formula	case	functional	remark	passivation reaction energy (negative if exothermic) exchanging atoms with double hcp La and hcp Hf (Fermi level at mid-gap of monolayer WS2) [eV]
O vacancy with 2 La in place of 2 Hf beside it near the interface of amorphous HfO2 on monolayer WS2	distance from interface 1 into the amorphous HfO2: 1.1 Å	HSE06+D3(BJ)	one site in one model; the defect moves or rebonds away from this site; a lower structure may be missing; a nearby site is lower; a lower state of another sort isn't counted; a hybrid's energy for a metal is a doubtful reference; not checked against measurements	1.41